* 4H-carborundum in P63mc, Au interstitial, total magnetic moment 1 μB for q = +2 and 0 μB for q = +1, metastable configuration at q = +1: DFT-r2SCAN (remark: such values missed their lab check) relaxation energy (charge +2, from the geometry of charge +1) 0.28 eV, Huang Rhys factor (charge +2, from the geometry of charge +1) 7.2, effective phonon energy (charge +2, along the +2/+1 configuration coordinate) 30 meV, relaxation energy (charge +1, from the geometry of charge +2) 0.29 eV, Huang Rhys factor (charge +1, from the geometry of charge +2) 7.5, effective phonon energy (charge +1, along the +2/+1 configuration coordinate) 31 meV
* adsorbed HCHO on a fluorinated monoclinic HfO2 (-111) surface carrying 18.3 F atoms per nm², 0.76 intact molecules per nm²: rev-vdW-DF2//r2SCAN+rVV10 (remark: not checked against measurements; the surface is metastable, as it has a lower form; a bond of the surface opens) adsorption energy (negative if bound) -0.81 eV
* layered perovskite Sr2TiO4 (Ruddlesden-Popper) with 2 La and 2 Na in place of Sr for every 4 formula units, lowest arrangement found, stress-free, space group Cmm2: r2SCAN+rVV10 (remark: not checked against measurements) mean bond length of Ti 1.919 Å, shortest bond of Ti 1.771 Å, effective coordination number of Ti 5.3, largest displacement of Ti from its ideal site 0.25 Å, largest displacement of O from its ideal site 0.22 Å
* Ru (0001), bare, reaction AlCl3 → AlCl2* + Cl*, A = 1.01 nm², P = 10 Pa: transition-state theory on optB88-vdW//r2SCAN+rVV10 (remark: r2SCAN+rVV10 missed its lab check on sticking probabilities) Arrhenius activation energy of the reaction from the adsorbed state (250 °C) 0.05 eV, log10 of the rate constant of the reaction from the adsorbed state in s⁻¹ (250 °C) 12.0, log10 of the reverse rate constant in s⁻¹ (250 °C) 10.2, log10 of the forward rate per site in s⁻¹, ignoring the reverse reaction (250 °C) 4.3
* Te-doped tetragonal HfO2 (P42/nmc) with 6.25% of the cation sites substituted, zero stress, one Hf30Te2O64 special quasirandom structure (SQS): DFT-PBEsol (remark: the same calculation in r2SCAN+rVV10 missed its lab check; the tetragonal cell is distorted, and is tetragonal only on average) mean static permittivity (at fixed strain) 36.7, lowest principal static permittivity (at fixed strain) 23.3, middle principal static permittivity (at fixed strain) 38.2, highest principal static permittivity (at fixed strain) 48.5
* a-In2O3, hydroxyl's O at interstitial H (charge +1): LAK with a full core hole on r2SCAN geometries (remark: such values missed their lab check; a learned potential made the glass; some sites aren't minima in HSE06; some sites include a lasting rearrangement of the glass) shift of the centroid of the O K-edge absorption (relative to the same atom without the defect, mean over 16 sites) 1.10 eV, shift of the centroid of the O K-edge absorption (relative to the same atom without the defect, lowest of 16 sites) 0.59 eV, shift of the centroid of the O K-edge absorption (relative to the same atom without the defect, highest of 16 sites) 1.86 eV, scatter (1σ) of the shift of the centroid of the O K-edge absorption (over 16 sites) 0.33 eV, shift of the centroid of the O K-edge absorption (relative to the same atom without the defect, mean over the 4 sites where it's bonded to 2 In) 1.18 eV, shift of the centroid of the O K-edge absorption (relative to the same atom without the defect, mean over the 11 sites where it's bonded to 3 In) 1.06 eV
* the gas-phase reaction TiH4 + H2S → TiH3(SH) + H2: CCSD(T)//PBE0-D3(BJ) (remark: not checked against measurements) reaction enthalpy at 298 K -146.0 kJ/mol
* amorphous Al2O3 surface with an OH density of 7.2 nm⁻², reaction O-H* + InMe3 → O-InMe2* + CH4 (InMe3 = trimethylindium), A = 1.11 nm², P = 10 Pa: transition-state theory on r2SCAN+rVV10 (remark: this method missed its lab check on sticking probabilities; one patch of a glass that a learned potential made; the slab has a lower form; with estimated vibrations) log10 of the reverse rate constant in s⁻¹ (250 °C) -2.8, log10 of the reaction probability per collision (250 °C) 0.0
* gas-phase dissociation InCl(OEt)⁺ → InCl + OEt⁺ (rearranged): ωB97M-V//ωB97X-D3(BJ) (remark: not checked against measurements; the ion is at best metastable) dissociation energy at 0 K -0.27 eV
* Cd diffusion along the Σ5(210)[001] STGB in fcc Cu: DFT-r2SCAN (remark: this method missed its lab check) energy of the substitutional Cd above the most stable state of Cd there 0.06 eV, energy of the pair of substitutional Cd and a vacancy on Cu sites above the most stable state of Cd there 0.00 eV
* am-SiO2 with a surface F concentration of 4.1 at./nm², O atom (in Cl3MoO; bonded to Mo) of reacted MoOCl4 (split into Cl3MoO (on O) and Cl (on Si)), θ = 0.69 nm⁻²: PBEsol ΔSCF on r2SCAN+rVV10 geometries (remark: not checked against measurements; one small patch, and a learned potential made the glass; the surface is metastable, as it has a lower form; other products may be lower) core-level O 1s binding-energy shift (relative to O bonded to Mo in gaseous MoOCl4) -0.74 eV
* gas-phase reaction [LiMe]2 → 2 LiMe: ωB97M(2)//PBE0-D3(BJ) dissociation enthalpy at 298 K 181.9 kJ/mol